Computed values

formula & space group & functional & average volume per atom [Å^3/atom] \\
\hline
tetragonal GaCuSr$_{2}$O$_{3}$S & P4/nmm & r2SCAN & 15 \\